{"compound": "V2LiOF7", "space_group": "Cm", "method": "PBE+U", "total magnetic moment per atom [Bohr magnetons per atom]": 0.2}
{"compound": "CrZrNbN3", "space_group": "I4mm", "method": "PBEsol", "total magnetic moment per atom [Bohr magnetons per atom]": 0.0}
{"compound": "Bi2In2Ag3Co3", "space_group": "Pmm2", "method": "PBEsol", "total magnetic moment per atom [Bohr magnetons per atom]": 0.3}
{"compound": "Al5Ni2CoRu", "space_group": "Pmm2", "method": "RPBE", "total magnetic moment per atom [Bohr magnetons per atom]": 0.2}
{"compound": "SnCo3PtS2", "space_group": "R-3m", "method": "LDA", "total magnetic moment per atom [Bohr magnetons per atom]": 0.3}
{"compound": "Al2CoCu", "space_group": "P4/mmm", "system": "on the lattice of Ti2CoCu", "method": "PBE", "total magnetic moment per atom [Bohr magnetons per atom]": 0.1}
{"compound": "Pt2NiRu", "space_group": "P4/mmm", "system": "same cell size and shape as RuNiCu2", "method": "LDA", "total magnetic moment per atom [Bohr magnetons per atom]": 0.0}
{"compound": "InCr2LiF8", "space_group": "I422", "system": "(001) in-plane biaxial strain of +2.4%, no out-of-plane cell relaxation", "method": "LDA+U", "total magnetic moment per atom [Bohr magnetons per atom]": 0.7}
{"compound": "Ba2FeNbO6", "space_group": "P4/mmm", "system": "+1.6% biaxial strain in the (110) plane, other dimensions held", "method": "AM05", "total magnetic moment per atom [Bohr magnetons per atom]": 0.4}
{"compound": "Hg2MnTe3", "space_group": "Cm", "system": "+3% [010]/[001] shear strain", "method": "optB86b-vdW+U", "total magnetic moment per atom [Bohr magnetons per atom]": 0.0}
{"compound": "MnCuSb", "space_group": "I-4m2", "system": "+2% strain applied along the [001] axis", "method": "rSCAN", "total magnetic moment per atom [Bohr magnetons per atom]": 0.0}
{"compound": "Co2Ag2TeO6", "space_group": "C2/m", "method": "PBE+U", "total magnetic moment per atom [Bohr magnetons per atom]": 0.0}
{"compound": "Fe2YB2", "space_group": "I4/mmm", "method": "r2SCAN", "total magnetic moment per atom [Bohr magnetons per atom]": 0.4}
{"compound": "RbLaCrO4", "space_group": "Pbcm", "method": "r2SCAN", "total magnetic moment per atom [Bohr magnetons per atom]": 0.0}
{"compound": "VCrCl6", "system": "sheet", "method": "PBE", "total magnetic moment per atom [Bohr magnetons per atom]": 0.6}
{"compound": "Ni2FeMn", "space_group": "P4/mmm", "system": "(001) in-plane biaxial strain of -3%, no out-of-plane cell relaxation", "method": "PBE", "total magnetic moment per atom [Bohr magnetons per atom]": 0.0}
{"compound": "V2ScYO6", "space_group": "P-3m1", "system": "spin-polarized, FM", "method": "PBE", "total magnetic moment per atom [Bohr magnetons per atom]": 0.3}
{"compound": "TiFe2BaO6", "space_group": "R3", "system": "-1% strain applied along the [0001] axis", "method": "r2SCAN", "total magnetic moment per atom [Bohr magnetons per atom]": 0.0}
{"compound": "RbKV2F8", "space_group": "Pmmn", "method": "PBE+U", "total magnetic moment per atom [Bohr magnetons per atom]": 0.0}
{"compound": "MnMg", "space_group": "Pm-3m", "system": "same cell size and shape as LiMg", "method": "AM05", "total magnetic moment per atom [Bohr magnetons per atom]": 1.9}
{"compound": "BiMn3O8", "space_group": "R-3m", "method": "PBEsol", "total magnetic moment per atom [Bohr magnetons per atom]": 0.7}
{"compound": "PdFeB2", "space_group": "I-4m2", "system": "same cell size and shape as FeNiB2", "method": "PBE", "total magnetic moment per atom [Bohr magnetons per atom]": 0.2}
{"compound": "Cd2MnO4", "space_group": "Fmmm", "system": "at 2.5 GPa", "method": "LDA", "total magnetic moment per atom [Bohr magnetons per atom]": 0.0}
{"compound": "CuMnB8", "space_group": "C2/m", "system": "6 GPa", "method": "PBE", "total magnetic moment per atom [Bohr magnetons per atom]": 0.0}